Simulation summary

magnesium zinc oxide Mg4ZnO5 (C2/m, #12), (100) slab, 8.6 Å film by DFT-PBEsol → electron affinity χ 4.23 eV
copper thallium selenide Cu2TlSe2 (I4/mmm, #139), (101) slab, 7.3 Å film by DFT-PBEsol → work function φ 5.25 eV
GaAl4Sb5 (Imm2), (100) surface, 4.4 Å film by DFT-PBEsol → E_surf 0.53 J m⁻²
intermetallic Ir2GaPb (11-20) surface (P-6m2, #187), 7.9 Å film by DFT-PBE → average nearest-neighbor distance 2.554 Å, slab thickness between the outermost nuclei 6.146 Å, separation of the closest pair of atoms 2.485 Å
molybdenum iron nitride Mo3Fe3N (Fd-3m, #227), V_Fe⁰ (12-fold site), 28-atom cell, from the pure elements by SevenNet-l3i5 (machine-learned potential) (remark: not the ground state) → E_f 1.77 eV
yttrium scandium indium nitride YScInN3 (I4mm, #107) by DFT-PBEsol (remark: without LO-TO splitting) → highest phonon wavenumber at q = 0 (without LO–TO splitting) 576 cm⁻¹
rutile ZnF2 (P42/mnm, #136), V_F⁰, 24-atom cell, F-rich by DFT (r2SCAN) → E_f 5.91 eV
tin platinum selenide SnPt2Se6 (R-3, #148), Pt_Se⁰, 36-atom cell by DFT (r2SCAN) → D(E) averaged from about 0.4 eV below to about 0.4 eV above E_F 0.151 states/eV per atom
Au2PTe3I2 (Pm, #6) by DFT-PBE → average distance between Te and its 3 nearest neighbours 2.724 Å, average distance between P and its 3 nearest neighbours 2.494 Å
ZrTiSiGe (P21/m) by DFT-PBEsol → a-axis lattice constant 5.204 Å, b-axis length 3.708 Å, cell length c 7.292 Å, density 6.053 g/cm^3, average nearest-neighbor distance 2.562 Å, cell angle beta (conventional cell) 110.7 deg
WSiC2 (11-20) surface (R3m, #160), 9.3 Å film by WC (remark: doubtful: it includes the strain energy of another functional's geometry) → E_surf 2.28 J m⁻²
intermetallic LaY3Al8 (P-4m2, #115), La_Y⁰ (next to 12 Al and 4 Y), 24-atom cell, from the pure elements by DFT-PBEsol (remark: doubtful: it includes the strain energy of another functional's geometry) → E_f 0.25 eV
intermetallic Ag2Au3In5 (Pm, #6) by PET-MAD-S 1.6 (machine-learned potential) → maximum zone-centre vibrational frequency of the computational cell 161.5 cm⁻¹
Mg6SnAs (Amm2), neutral Mg vacancy (next to 10 Mg and 2 Sn), 32-atom cell, from the pure elements by PET-OMAD-S (machine-learned potential) → E_f 0.22 eV
intermetallic LiAg2 (0001) surface (P-3m1, #164), 13.7 Å film by DFT-PBEsol (remark: doubtful: it includes the strain energy of another functional's geometry) → E_surf 0.81 J m⁻²
bismuth telluride BiTe (P-3m1, #164), Br_Te (site 2 of 3), 1 in 18 by PBE+D3(BJ) → a-axis lattice constant 4.448 Å, cell length c 23.58 Å, average distance from the impurity site to the 3 nearest atoms 3.130 Å, ΔV/V (per-atom volumes) 0.345 %
nickel arsenide NiAs2, (111)-oriented film, about 10 Å thick, with Bi for the outermost As by WC → D(E) averaged from about 0.2 eV below to about 0.2 eV above E_F 0.640 states/eV per atom
monoclinic KO3Cl (P21/m, #11) by DFT (r2SCAN) → formation energy per atom -0.83 eV/atom; vs lab value: formation enthalpy = -93.5 kcal/mol (298 K)
Au2Cu2InSn (I4mm), (100) surface, 6.0 Å film by DFT-PBEsol → work function φ 4.61 eV
magnesium cadmium mercury sulfide MgCdHg3S5 (Imm2, #44), Ag_Hg (site 3 of 3), 16.7% Ag by DFT-PBE → calculated max. energy gap near E_F 0.438 eV, calculated energy gap between occupied and unoccupied states 0.000 eV
titanium chromium nitride Ti2CrN3 (Immm, #71), (010) slab, 8.3 Å film by DFT (r2SCAN) → D(E) averaged from about 0.2 eV below to about 0.2 eV above E_F 0.267 states/eV per atom, spin polarization around the Fermi energy -44.85 %, maximum local spin moment 2.787 μB
SnPbSTe (100) surface (Pmmn, #59), 8.7 Å film by DFT-PBEsol → E_surf 0.34 J m⁻²
Y2C2IBr, V_Y⁰ (site 1 of 2) in a sheet, 24-atom cell by DFT-PBE (remark: doubtful) → work function φ 4.33 eV
hafnium titanium vanadium oxide HfTi2VO8 (Pm, #6) by hybrid DFT (HSE06) → calculated max. energy gap near E_F 2.877 eV, calculated energy gap between occupied and unoccupied states 2.877 eV, maximum local spin moment 0.783 μB